First-principles data

crystal, symmetry, case, method, remark, result, expt.
1T-TiSe2, -, "Ti-site Mg (Mg(Ti)), site fraction 1/9", vdW-DF2, -, DOS near EF (about ±0.4 eV) 0.297 states/eV per atom, -
Y2RuNi3Ga4, P-4m2, -, hybrid DFT (HSE06), -, DOS near EF (about ±0.4 eV) 0.421 states/eV per atom, -
CaPt2B2C, I4/mmm, "neutral Pt interstitial, 30-atom cell, from the pure elements", r²SCAN+SOC, doubtful: it includes the strain energy of another functional's geometry, formation enthalpy 3.19 eV, -
Rb2ReI6, Fm-3m, -, hybrid DFT (HSE06), not the ground state, unit-cell parameter a 11.57 angstrom; volumetric mass density 4.791 g/cm^3; avg. NN distance rNN 3.033 angstrom; shortest nearest-neighbor distance 2.729 angstrom, a = 11.32 Å (K2PtCl6 type)
Sc2Br2Cl, C2/m, "neutral Li interstitial (Li(i)), 30-atom host supercell", r²SCAN+D3(BJ), -, largest host-atom relaxation distance 0.207 angstrom, -
Au5Cu6Zn, Immm, -, DFT (r2SCAN), -, DOS near EF (about ±0.4 eV) 0.281 states/eV per atom, -
LaYAu4, -, "(101) film, about 10 Å thick, with Ag for the outermost Au", DFT (r2SCAN), -, DOS near EF (about ±0.2 eV) 0.530 states/eV per atom, -
La2CoNiO6(11-20) surface, R-3, slab thickness = 10.9 Å, HSE12s, "doubtful: the run may have ended in a false, metastable or unconverged electronic or spin state", magnetic moment per atom 0.20 μ_B/atom, -
Ti2Co2Pd(101) surface, P4/mbm, slab thickness = 5.3 Å, hybrid DFT (HSE06), -, work function Φ 3.79 eV, -
Cd2ZnSSe2, Pm, "neutral vacant Zn site (Va(Zn)) (next to 2 S and 2 Se), 48-atom host supercell", r²SCAN+D3(BJ)-ATM, -, computed max. energy gap near EF 1.361 eV; computed highest occupied to lowest unoccupied eigenvalue gap 0.000 eV, -
ordered MgPb2S1.5Se1.5, P1, "S-site As (As(S)) (site 2 of 3), site fraction 1/6", hybrid DFT (HSE06), doubtful: it includes the strain energy of another functional's geometry, ΔE_sub 1.75 eV, -
AgMnSnSe4, Imma, "Ag-site Pb (Pb(Ag)), site fraction 1/4", DFT (PBEsol), -, DOS near EF (about ±0.4 eV) 0.397 states/eV per atom; spin polarization ratio near the Fermi energy -2.18 %; net μ_spin per cell 10.94 μ_B; largest on-site spin moment 3.075 μ_B, -
YSc5P6(010) surface, C2/m, slab thickness = 16.9 Å, DFT (r2SCAN), -, computed VBM–CBM gap 0.00 eV, -
Cs3IrH6, Fm-3m, "(110) surface, 9.5 Å film", DFT (r2SCAN), -, surface energy 0.35 J m⁻², -
MoIr2Al, P4/mmm, -, PET-OMAD-S (machine-learned potential), without LO-TO splitting, highest optical phonon frequency at Γ 369 1/cm, -
Cr4AlTe8, F-43m, "neutral vacant Te site (Va(Te)) (3-fold site), 26-atom host supercell", HISS, -, net μ_spin per cell 24.02 μ_B; largest on-site spin moment 3.695 μ_B, -